{"compound": "Si3N4 layer on the (111) surface of silicon", "system": "N vacancy (charge 0; spin moment 1 μB; 4.2 Å into the amorphous Si3N4 from the interface; nearest its centre are Si at 1.3 Å, Si at 1.7 Å and N at 2.4 Å) in a stack", "method": "PBEsol on HSE06 geometries", "remark": "atoms' shifts narrowly missed their lab check; one small model of the interface; atoms move off their sites", "change in initial-state N 1s binding energy caused by the defect at one atom 3.4 Å from its centre [eV]": -0.24, "change in initial-state N 1s binding energy caused by the defect at one atom 3.5 Å from its centre [eV]": -0.06, "change in initial-state Si 2p binding energy caused by the defect at one atom 3.5 Å from its centre [eV]": -0.53}